First-principles data

AuNi₂La₃ (space group No. 123)
functional: MACE-MPA-0 (machine-learned potential)
bulk modulus K: 56 GPa